First-principles data

compound  symmetry  method  remark  ω_max(Γ) [cm⁻¹]
C6H8N2O2Te  P21/c  rVV10  without LO-TO splitting  3452
AlIn5Co6  Cmmm  MACE-MPA-0 (machine-learned potential)  without LO-TO splitting  256
SnCdZn2Ca2Ba  R3m  PBEsol  without LO-TO splitting  195
SnCuAgY  F-43m  MACE-MPA-0 (machine-learned potential)  without LO-TO splitting  150